Computed values

At the r2SCAN+rVV10 level, monoclinic U₂AgCs₂S₆ (space group C2/m, No. 12) shows an electron mass (along b) of 3.2 m_e and an electron mass (along a) of 4.6 m_e.
At the r²SCAN level, monoclinic WSr₃O₆ (space group C2/m, No. 12) shows an electron mass (along b) of 0.68 m_e, an electron mass (at 10° from c) of 1.0 m_e and an electron mass (at 10° from the normal to the bc plane) of 3.3 m_e.
At the r²SCAN level, K2Sn(BO3)2 (space group R-3m) shows an electron mass (in the ab plane) of 0.42 m_e and an electron mass (along c) of 0.65 m_e.
At the r2SCAN+rVV10 level, monoclinic TmPr₂Cs₃S₆ (space group C2/m, No. 12) shows an electron mass (along b) of 0.47 m_e, an electron mass (at 5° from a) of 0.48 m_e and an electron mass (at 5° from the normal to the ab plane) of 0.60 m_e.
According to r2SCAN+U, monoclinic PuNiBaO₆ (space group P2₁/c, No. 14) has an electron mass (at 2° from the normal to the bc plane) of 2.2 m_e, an electron mass (along b) of 8.7 m_e and an electron mass (at 2° from c) of 41 m_e.
At the r2SCAN+rVV10 level, tetragonal EuFr₂Br₄ (space group I4/mmm, No. 139) shows an electron mass (in the ab plane) of 0.35 m_e and an electron mass (along c) of 0.36 m_e.
According to r2SCAN+rVV10, rhombohedral Bi₂ThRa (space group R3̄m, No. 166) has an electron mass (in the ab plane) of 0.27 m_e and an electron mass (along c) of 0.25 m_e.
According to r2SCAN+rVV10, InSI (space group P21/c) has an electron mass (at 7° from the normal to the ab plane) of 0.27 m_e, an electron mass (along b) of 0.33 m_e and an electron mass (at 7° from a) of 0.34 m_e.
At the r2SCAN+rVV10 level, hexagonal Mo₂Se₃S (space group P6̄m2, No. 187) shows an electron mass (in the ab plane) of 0.41 m_e.
At the r2SCAN+U level, VOF2 (space group P1) shows an electron mass (at 13° from b) of 6.4 m_e and an electron mass (at 16° from [101]) of 8.9 m_e.
According to r2SCAN+rVV10, monoclinic C₆H₆N₄O₄ (space group Cc, No. 9) has an electron mass (along b) of 2.3 m_e, an electron mass (at 15° from the normal to the ab plane) of 5.8 m_e and an electron mass (at 15° from a) of 7.5 m_e.
According to r²SCAN, monoclinic PuNa₅O₄ (space group C2/m, No. 12) has an electron mass (along b) of 0.31 m_e, an electron mass (at 8° from the normal to the ab plane) of 1.2 m_e and an electron mass (at 8° from a) of 1.7 m_e.
At the r2SCAN+rVV10 level, orthorhombic C₆H₁₄Cl₄N₄ (space group Pnnm, No. 58) shows an electron mass (along c) of 7.2 m_e, an electron mass (along b) of 17 m_e and an electron mass (along a) of 26 m_e.
At the r2SCAN+rVV10 level, triclinic C₉H₃F₅O₂ (space group P1̄, No. 2) shows an electron mass (at 3° from a) of 2.7 m_e and an electron mass (at 16° from [01−1]) of 26 m_e.
At the r²SCAN level, K3Na2InO4 (space group P21/c) shows an electron mass (at 17° from c) of 0.41 m_e and an electron mass (across that direction) of 0.42 m_e.
According to r2SCAN+rVV10, C11H17Br2N3Zn (space group P-1) has an electron mass (at 2° from a) of 4.0 m_e.
At the r2SCAN+rVV10 level, C16H11Cl3O5 (space group P-1) shows an electron mass (at 7° from a) of 1.4 m_e and an electron mass (at 8° from b) of 3.0 m_e.
According to r2SCAN+rVV10, Ge3As2P (space group C2/m) has an electron mass (at 6° from the normal to the ab plane) of 0.21 m_e, an electron mass (along b) of 0.29 m_e and an electron mass (at 6° from a) of 0.45 m_e.
According to r²SCAN, monoclinic SrCaO₄ (space group C2, No. 5) has an electron mass (at 25° from c) of 0.57 m_e, an electron mass (along b) of 3.4 m_e and an electron mass (at 25° from the normal to the bc plane) of 5.2 m_e.
At the r2SCAN+rVV10 level, triclinic SnAuF₆ (space group P1̄, No. 2) shows an electron mass (at 12° from [10−1]) of 22 m_e and an electron mass (at 6° from [111]) of 42 m_e.
According to r2SCAN+U+rVV10, orthorhombic Co(H₂PO₂)Cl·H₂O (space group Pbca, No. 61) has an electron mass (along a) of 29 m_e.
At the r2SCAN+rVV10 level, monoclinic VSb₂Se₄ (space group C2/m, No. 12) shows an electron mass (along b) of 0.20 m_e, an electron mass (at 11° from the normal to the bc plane) of 0.76 m_e and an electron mass (at 11° from c) of 1.6 m_e.
At the r2SCAN+rVV10 level, triclinic C₁₉H₁₄NOPS (space group P1̄, No. 2) shows an electron mass (at 13° from b) of 16 m_e, an electron mass (at 9° from the normal to the ab plane) of 20 m_e and an electron mass (at 9° from a) of 33 m_e.
At the r2SCAN+rVV10 level, orthorhombic C₆H₈MnO₄S₂ (space group P2₁2₁2, No. 18) shows an electron mass (along c) of 3.1 m_e, an electron mass (along b) of 17 m_e and an electron mass (along a) of 34 m_e.
According to r2SCAN+U, Ba2NiF6 (space group I4/mmm) has an electron mass (in the ab plane) of 4.2 m_e.
According to r²SCAN, monoclinic HfCu₂Ba₂S₅ (space group C2/m, No. 12) has an electron mass (along b) of 0.28 m_e, an electron mass (at 12° from [10−1]) of 0.66 m_e and an electron mass (at 13° from [101]) of 2.7 m_e.
At the r2SCAN+rVV10 level, gypsum (CaSO₄·2H₂O) shows an electron mass (at 5° from the normal to the ab plane) of 0.54 m_e, an electron mass (along b) of 0.55 m_e and an electron mass (at 5° from a) of 0.57 m_e.
According to r2SCAN+rVV10, monoclinic MgHF₃ (space group P2₁/m, No. 11) has an electron mass (at 5° from the normal to the ab plane) of 0.53 m_e, an electron mass (along b) of 0.56 m_e and an electron mass (at 5° from a) of 0.60 m_e.
At the r2SCAN+rVV10 level, monoclinic Ag₂CeK₂Se₄ (space group C2/m, No. 12) shows an electron mass (along b) of 9.3 m_e.
At the r2SCAN+rVV10 level, rhombohedral Nb₆YCl₁₈ (space group R3̄, No. 148) shows an electron mass (in the ab plane) of 46 m_e and an electron mass (along c) of 16 m_e.
According to r²SCAN, Y5O4(TeO3)2Br3 (space group C2/m) has an electron mass (along b) of 0.48 m_e, an electron mass (at 2° from the normal to the ab plane) of 1.4 m_e and an electron mass (at 2° from a) of 21 m_e.
According to r²SCAN, monoclinic MoGd₂O₆ has an electron mass (at 5° from c) of 5.6 m_e, an electron mass (at 5° from the normal to the bc plane) of 28 m_e and an electron mass (along b) of 39 m_e.